DFT-PBEsol predicts that Cd2SSe (space group R3m) ((0001)-plane biaxial strain: +1.5%, cell clamped out of plane) has a mean distance to the closest neighbouring atom of 2.577 Å, a minimum first-shell distance around S of 2.544 Å and a longest S–neighbour distance in the first coordination sphere of 2.582 Å.
DFT-PBEsol gives NiCuAl2 (space group P4/mmm) (+3% strain along [001], no Poisson relaxation) a mean distance to the closest neighbouring atom of 2.519 Å, a minimum first-shell distance around Cu of 2.588 Å and a longest Cu–neighbour distance in the first coordination sphere of 3.032 Å.
DFT-PBEsol predicts that Mn2PF (space group R-3m) (with the lattice vectors of Ni2PF) has a mean distance to the closest neighbouring atom of 2.245 Å and a mean bond length between the Mn site and its 6 nearest neighbours of 2.255 Å.
DFT-r2SCAN gives GeNb3C3Sn (space group Pmm2) (with the lattice vectors of GePb3C3Sn) a mean distance to the closest neighbouring atom of 2.163 Å and a mean first-shell distance at the Nb site of 2.184 Å.
DFT-PBEsol gives MgCd4O5 (space group Cm) (+2% strain along [010], no Poisson relaxation) a mean distance to the closest neighbouring atom of 2.114 Å, a minimum first-shell distance around O of 1.984 Å and a longest O–neighbour distance in the first coordination sphere of 2.210 Å.
DFT-PBE gives a two-dimensional (2D) nanosheet of VSnS2Se2 (+1.5% in-plane uniaxial strain perpendicular to the shortest lattice vector, other dimensions fixed) a mean distance to the closest neighbouring atom of 2.489 Å, an out-of-plane distance between the outermost atoms of 3.232 Å, a minimum first-shell distance around S of 2.408 Å and a longest S–neighbour distance in the first coordination sphere of 2.644 Å.
DFT-PBEsol gives zirconium titanate (space group Cmmm) (+2.25% strain along [010], no Poisson relaxation) a mean distance to the closest neighbouring atom of 1.993 Å, a minimum first-shell distance around Ti of 1.959 Å and a longest Ti–neighbour distance in the first coordination sphere of 2.009 Å.
DFT-PBE predicts that SiNb2N3 (space group P-3m1) (-3.6% biaxial strain in the (0001) plane, other dimensions held) has a mean distance to the closest neighbouring atom of 2.028 Å, a minimum first-shell distance around N of 1.876 Å and a longest N–neighbour distance in the first coordination sphere of 2.176 Å.
DFT-PBE predicts that BST50 (space group P4/mmm) (+2.25% shear, axes [110] and [001]) has a mean distance to the closest neighbouring atom of 2.150 Å, a minimum first-shell distance around O of 1.990 Å and a longest O–neighbour distance in the first coordination sphere of 1.993 Å.
DFT-PBEsol predicts that antiperovskite La3AlC (+2.4% shear, axes [110] and [001]) has a mean distance to the closest neighbouring atom of 2.774 Å, a minimum first-shell distance around C of 2.567 Å and a longest C–neighbour distance in the first coordination sphere of 2.568 Å.
DFT-PBEsol predicts that a two-dimensional (2D) nanosheet of TaWS4 has a mean distance to the closest neighbouring atom of 2.415 Å, an out-of-plane distance between the outermost atoms of 3.126 Å, a length of lattice vector a of 3.231 Å, a b of 5.611 Å and a mean bond length between the W site and its 6 nearest neighbours of 2.412 Å.
DFT-PBEsol gives AgGaV2O6 (space group P4/mmm) (with the lattice vectors of AgInV2O6) a mean distance to the closest neighbouring atom of 2.033 Å and a mean bond length between the Ga site and its 12 nearest neighbours of 2.649 Å.
DFT-PBEsol gives BaCaTi2O6 (space group R3m) (with the lattice vectors of BaSrTi2O6) a mean distance to the closest neighbouring atom of 2.014 Å and a mean bond length between the Ca site and its 12 nearest neighbours of 2.803 Å.
DFT-PBE predicts that HgZnSeTe (space group R3m) (+2% strain along [11-20], no Poisson relaxation) has a mean distance to the closest neighbouring atom of 2.596 Å, a minimum first-shell distance around Te of 2.697 Å and a longest Te–neighbour distance in the first coordination sphere of 2.858 Å.
DFT-PBEsol gives a two-dimensional (2D) nanosheet of WMoTe4 (isotropic in-plane strain of +2%) a mean distance to the closest neighbouring atom of 2.735 Å, an out-of-plane distance between the outermost atoms of 4.094 Å, a minimum first-shell distance around Te of 2.691 Å and a longest Te–neighbour distance in the first coordination sphere of 2.842 Å.
DFT-PBEsol predicts that W2Mo5 (space group C2/m) (-1.5% strain along [001], no Poisson relaxation) has a mean distance to the closest neighbouring atom of 2.684 Å, a minimum first-shell distance around Mo of 2.683 Å and a longest Mo–neighbour distance in the first coordination sphere of 2.723 Å.
DFT-PBEsol predicts that NaLi2CuO2 (space group I4mm) (+3% biaxial strain in the (001) plane, other dimensions held) has a mean distance to the closest neighbouring atom of 1.949 Å, a minimum first-shell distance around Cu of 1.800 Å and a longest Cu–neighbour distance in the first coordination sphere of 1.816 Å.
DFT-PBEsol gives Cs3Cu8Se6 (space group C2/m) ((001)-plane biaxial strain: +1%, cell clamped out of plane) a mean distance to the closest neighbouring atom of 2.589 Å, a minimum first-shell distance around Cu of 2.351 Å and a longest Cu–neighbour distance in the first coordination sphere of 3.040 Å.
DFT-PBEsol gives InAlSb2 (space group P3m1) ((0001)-plane biaxial strain: -1.5%, cell clamped out of plane) a mean distance to the closest neighbouring atom of 2.682 Å, a minimum first-shell distance around Al of 2.636 Å and a longest Al–neighbour distance in the first coordination sphere of 2.677 Å.
DFT-PBE gives rutile hafnium oxide ((001)-plane biaxial strain: +3%, cell clamped out of plane) a mean distance to the closest neighbouring atom of 2.124 Å, a minimum first-shell distance around O of 2.124 Å and a longest O–neighbour distance in the first coordination sphere of 2.177 Å.
DFT-PBE gives Li4Cu2GeSb (space group P-4m2) ((100)-plane biaxial strain: +3.6%, cell clamped out of plane) a mean distance to the closest neighbouring atom of 2.653 Å, a minimum first-shell distance around Ge of 2.592 Å and a longest Ge–neighbour distance in the first coordination sphere of 2.688 Å.
DFT-PBEsol predicts that VSiC2 (space group P63mc) (with the lattice vectors of WSiC2) has a mean distance to the closest neighbouring atom of 1.920 Å and a mean bond length between the V site and its 4 nearest neighbours of 2.001 Å.
DFT-PBEsol gives HfSnSi2O8 (space group Pmmm) (with the lattice vectors of SnGeSi2O8) a mean distance to the closest neighbouring atom of 1.825 Å and a mean bond length between the Hf site and its 6 nearest neighbours of 1.952 Å.
DFT-PBEsol gives BaSrSnTiO6 (space group Pmmm) (+1.5% strain along [001], no Poisson relaxation) a mean distance to the closest neighbouring atom of 2.156 Å, a minimum first-shell distance around Sr of 2.831 Å and a longest Sr–neighbour distance in the first coordination sphere of 2.888 Å.
DFT-PBEsol predicts that TaCu (space group C2/m) (-1.5% uniaxial strain along [100], other dimensions held) has a mean distance to the closest neighbouring atom of 2.478 Å, a minimum first-shell distance around Ta of 2.496 Å and a longest Ta–neighbour distance in the first coordination sphere of 3.079 Å.
DFT-r2SCAN gives SnGe5Si2 (space group P3m1) (-1.5% strain along [0001], no Poisson relaxation) a mean distance to the closest neighbouring atom of 2.431 Å, a minimum first-shell distance around Sn of 2.540 Å and a longest Sn–neighbour distance in the first coordination sphere of 2.605 Å.
DFT-PBEsol gives cadmium metastannate (space group C2/m) ((001)-plane biaxial strain: -3.6%, cell clamped out of plane) a mean distance to the closest neighbouring atom of 2.027 Å, a minimum first-shell distance around O of 1.940 Å and a longest O–neighbour distance in the first coordination sphere of 2.158 Å.
DFT-PBE gives PtPd (space group I41/amd) (+1.2% shear strain between [001] and [110]) a mean distance to the closest neighbouring atom of 2.774 Å, a minimum first-shell distance around Pt of 2.773 Å and a longest Pt–neighbour distance in the first coordination sphere of 2.808 Å.
DFT-PBEsol predicts that hexagonal WC (space group P-6m2) (on the lattice of WN) has a mean distance to the closest neighbouring atom of 2.182 Å and a mean bond length between the C site and its 6 nearest neighbours of 2.182 Å.
DFT-PBEsol predicts that Ti2TaHfSi4 (space group Pmmm) ((001)-plane biaxial strain: +2%, cell clamped out of plane) has a mean distance to the closest neighbouring atom of 2.636 Å, a minimum first-shell distance around Hf of 2.678 Å and a longest Hf–neighbour distance in the first coordination sphere of 2.965 Å.
DFT-PBEsol predicts that SrCd2Ag (space group P4/mmm) (with the lattice vectors of SrIn2Ag) has a mean distance to the closest neighbouring atom of 3.069 Å and a mean bond length between the Cd site and its 13 nearest neighbours of 3.295 Å.
DFT-PBE gives YAl2N3 (space group Cm) (with the lattice vectors of InAl2N3) a mean distance to the closest neighbouring atom of 1.929 Å and a mean bond length between the Y site and its 4 nearest neighbours of 2.208 Å.